At the HSE level, Cu substituting for Rh in Nb2Mn3Rh (P63/mmc) (1 in 6) shows an average DOS within approximately ±0.4 eV of the Fermi level of 0.604 states/eV per atom.

At the HSEsol level, PtPd2Te4Se2 (Cm) (remark: doubtful: the average over energy may be far from the value at the Fermi level itself, and can even change the other way) shows an average DOS within approximately ±0.4 eV of the Fermi level of 0.279 states/eV per atom.

According to r²SCAN, a neutral vacancy on the lanthanum sublattice in LaPd6Bi intermetallic (P4/mmm) (32-atom supercell) has an average DOS within approximately ±0.4 eV of the Fermi level of 0.412 states/eV per atom.

At the r²SCAN level, YAu intermetallic (P21/m) shows an average DOS within approximately ±0.4 eV of the Fermi level of 0.683 states/eV per atom.